Simulation summary

Task: estimate the HSE result for a Ge DB (Si3≡Ge•) near the relaxed-Si0.75Ge0.25(001)/SiO2 interface (0.5 Å into the Si0.75Ge0.25 from interface 2, total charge +1, reaction: Ge-H + H in a bond of the channel → bare Ge + H2) (remark: one path at one site in one model; may include a change elsewhere in the stack; the reactants have a lower arrangement; this method missed its lab check).
Answer: energy of the initial state relative to the neutral dangling bond alone, H2 in the gas and a hole at the valence edge of Si0.75Ge0.25 -0.46 eV